Within GGA-PBEsol, rhombohedral indium cobalt nickel antimonide In2CoNiSb2 (space group R3m) ((10-10) plane strained biaxially by -0.5%) is found to have a density of states within about 0.2 eV of the Fermi energy of 0.353 states/eV per atom, an elastic strain energy of 0.463 meV per atom and a direction-averaged in-plane stress σip (positive for tension) of -0.794 GPa.
vanadium aluminium carbide MAX phase ([1-100] axis strained uniaxially by +4.5%) was studied in r²SCAN, where its density of states within about 0.2 eV of the Fermi energy equals 0.578 states/eV per atom, its elastic strain energy equals 21.97 meV per atom and its uniaxial stress (tension positive) equals 12.83 GPa.
Within MS-PBEl, L21 GaRu2V is found to have a density of states within about 0.2 eV of the Fermi energy of 0.110 states/eV per atom.
hexagonal intermetallic HfPt2Ga (space group P63/mmc) ((11-20) plane strained biaxially by -0.75%) was studied in SCAN+rVV10, where its density of states within about 0.2 eV of the Fermi energy equals 0.364 states/eV per atom, its elastic strain energy equals 1.998 meV per atom and its direction-averaged in-plane stress σip (positive for tension) equals -2.704 GPa.
Within HLE17, tetragonal LaP2O4I (space group P4/mmm) is found to have a density of states within about 0.2 eV of the Fermi energy of 0.332 states/eV per atom.
Within OFR2, tetragonal scandium rhodium platinum boride ScRh2PtB (space group P4/mmm) is found to have a density of states within about 0.2 eV of the Fermi energy of 0.060 states/eV per atom.
Within r²SCAN, tetragonal intermetallic Pd2InSn (space group P4/mmm) (lattice fixed to that of Pd2InAl) is found to have a density of states within about 0.2 eV of the Fermi energy of 0.275 states/eV per atom, a Drude ħω_p (rms average over x, y and z) of 6.977 eV, an in-plane Drude plasma frequency of 7.072 eV, a (ρλ)_avg over directions of 10.81 10⁻¹⁶ Ω m², a basal-plane ρλ of 10.31 10⁻¹⁶ Ω m² and a ρλ figure of merit for c-axis transport of 11.95 10⁻¹⁶ Ω m².
Within LDA, tetragonal intermetallic RuNi2AgAl4 (space group P4/mmm) is found to have a density of states within about 0.2 eV of the Fermi energy of 0.477 states/eV per atom.
orthorhombic intermetallic La2YSc (space group Pmmm) was studied in GGA-PBEsol (remark: doubtful: it relaxed to a cell whose proportions differ from the given one's by over 8%), where its density of states within about 0.2 eV of the Fermi energy equals 1.196 states/eV per atom, its average Fermi velocity equals 3.086 10⁵ m/s, its G_Hill equals 22.23 GPa, its Hill-averaged Young's modulus equals 55.54 GPa, its Drude ħω_p (rms average over x, y and z) equals 3.975 eV and its (ρλ)_avg over directions equals 13.61 10⁻¹⁶ Ω m².
Within LDA, orthorhombic Sc3La2P4As (space group Imm2) ((010) plane strained biaxially by +2.4%) is found to have a density of states within about 0.2 eV of the Fermi energy of 0.130 states/eV per atom.
tetragonal yttrium zirconium oxide Y2ZrO3 (space group I4/mmm) was studied in r²SCAN (remark: doubtful), where its density of states within about 0.2 eV of the Fermi energy equals 0.292 states/eV per atom.
rhombohedral In2B3P4As (space group R3m) was studied in HSE06, where its density of states within about 0.2 eV of the Fermi energy equals 0.153 states/eV per atom.
Within LAK, alpha-W2C (space group P-3m1) is found to have a density of states within about 0.2 eV of the Fermi energy of 0.460 states/eV per atom and an average Fermi velocity of 7.038 10⁵ m/s.
Within HSE06, hexagonal aluminum nickel phosphide AlNiP (space group P-6m2) (lattice fixed to that of MgNiP) is found to have a density of states within about 0.2 eV of the Fermi energy of 0.328 states/eV per atom and a maximum local spin moment of 0.000 Bohr magnetons.
Within GGA-PBEsol, SnGe3 (space group R3m) is found to have a density of states within about 0.2 eV of the Fermi energy of 0.069 states/eV per atom.
trigonal intermetallic Mg3In2 (space group P-3m1) was studied in SCAN (remark: doubtful), where its density of states within about 0.2 eV of the Fermi energy equals 0.357 states/eV per atom.
tetragonal gold silicide Au4Si (space group I-42m) ([110] axis strained uniaxially by -4.5%) was studied in GGA-PBEsol, where its density of states within about 0.2 eV of the Fermi energy equals 0.129 states/eV per atom and its uniaxial stress (tension positive) equals -3.201 GPa.
tetragonal intermetallic Pd2InHf (space group P4/mmm) was studied in GGA-PBEsol, where its density of states within about 0.2 eV of the Fermi energy equals 0.518 states/eV per atom and its average Fermi velocity equals 4.228 10⁵ m/s.
cubic intermetallic Na2Rh (space group Fm-3m) was studied in SCAN, where its density of states within about 0.2 eV of the Fermi energy equals 1.251 states/eV per atom, its average Fermi velocity equals 1.295 10⁵ m/s, its spin polarisation near the Fermi level equals -91.53 % and its maximum local spin moment equals 1.085 Bohr magnetons.
Within r²SCAN, trigonal zirconium tungsten aluminum carbide Zr3W2AlC2 (space group P3m1) is found to have a density of states within about 0.2 eV of the Fermi energy of 0.693 states/eV per atom.
Within r²SCAN, tetragonal intermetallic ZrPd5Ga (space group P4/mmm) is found to have a density of states within about 0.2 eV of the Fermi energy of 0.161 states/eV per atom.
orthorhombic intermetallic CaNiZn (space group Imma) was studied in r²SCAN, where its density of states within about 0.2 eV of the Fermi energy equals 0.595 states/eV per atom, its Drude ħω_p (rms average over x, y and z) equals 4.645 eV and its (ρλ)_avg over directions equals 11.98 10⁻¹⁶ Ω m².
tetragonal intermetallic LaNb2Ru3 (space group P4/mmm) ((100) plane strained biaxially by +1.6%) was studied in r²SCAN+SOC, where its density of states within about 0.2 eV of the Fermi energy equals 0.625 states/eV per atom, its elastic strain energy equals 9.551 meV per atom and its direction-averaged in-plane stress σip (positive for tension) equals 5.172 GPa.
Cu3Au-type InNi3 ([001] axis strained uniaxially by -2.4%) was studied in r²SCAN+SOC, where its density of states within about 0.2 eV of the Fermi energy equals 0.722 states/eV per atom, its maximum local spin moment equals 0.359 Bohr magnetons and its maximum on-site orbital magnetic moment (absolute value) equals 0.025 Bohr magnetons.
Within OFR2, Au2HgGeTe4 (space group I-42m) is found to have a density of states within about 0.2 eV of the Fermi energy of 0.131 states/eV per atom.
Within OFR2, Sn2Si7C (space group R3m) (+1.5% biaxial strain in the (0001) plane) is found to have a density of states within about 0.2 eV of the Fermi energy of 0.070 states/eV per atom.
tetragonal intermetallic MnRh4 (space group I4/m) was studied in r²SCAN+SOC (remark: not the ground state), where its density of states within about 0.2 eV of the Fermi energy equals 0.988 states/eV per atom, its maximum local spin moment equals 3.801 Bohr magnetons and its maximum on-site orbital magnetic moment (absolute value) equals 0.023 Bohr magnetons.
Nb3Mo2Ru (space group P4/mmm) was studied in GGA-PBEsol, where its density of states within about 0.2 eV of the Fermi energy equals 0.725 states/eV per atom, its G_Hill equals 81.19 GPa, its Hill-averaged Young's modulus equals 218.9 GPa, its elastic stiffness c11 equals 399.1 GPa, its elastic stiffness c12 equals 170.2 GPa and its elastic stiffness c13 equals 152.9 GPa.
Within HISS, orthorhombic In2GaZnAu4Eu2 (space group C222) is found to have a density of states within about 0.2 eV of the Fermi energy of 0.403 states/eV per atom, a spin polarisation near the Fermi level of 0.08 % and a maximum local spin moment of 7.000 Bohr magnetons.
Within r²SCAN, Pd4Au3Al (space group I4/mmm) (on the lattice of Pd4Zn3Al) is found to have a density of states within about 0.2 eV of the Fermi energy of 0.232 states/eV per atom.
rhombohedral titanium zirconium vanadium selenide TiZrVSe6 (space group R3) was studied in optB88-vdW, where its density of states within about 0.2 eV of the Fermi energy equals 0.550 states/eV per atom, its spin polarisation near the Fermi level equals 77.54 % and its maximum local spin moment equals 1.371 Bohr magnetons.
tetragonal intermetallic MoZn3 (space group P4/mmm) (lattice fixed to that of TaZn3) was studied in GGA-PBEsol, where its density of states within about 0.2 eV of the Fermi energy equals 0.787 states/eV per atom, its average Fermi velocity equals 3.538 10⁵ m/s, its in-plane Drude plasma frequency equals 5.130 eV, its (ρλ)_avg over directions equals 9.194 10⁻¹⁶ Ω m², its basal-plane ρλ equals 9.194 10⁻¹⁶ Ω m² and its ρλ figure of merit for c-axis transport equals 9.195 10⁻¹⁶ Ω m².